InSiS3 (P-31m), temperature: 300, carriers: electrons, doping: 19; phonons at Γ and the response to a field (r2SCAN+rVV10); total (electronic + ionic) dielectric constant passed to AMSET 11.4; effective polar optical phonon energy ħω_po 32 meV
CdZn2Se3 (Cc), temperature: 300, carriers: electrons, doping: 19; phonons at Γ and the response to a field (r2SCAN+rVV10); total (electronic + ionic) dielectric constant passed to AMSET 9.6; effective polar optical phonon energy ħω_po 28 meV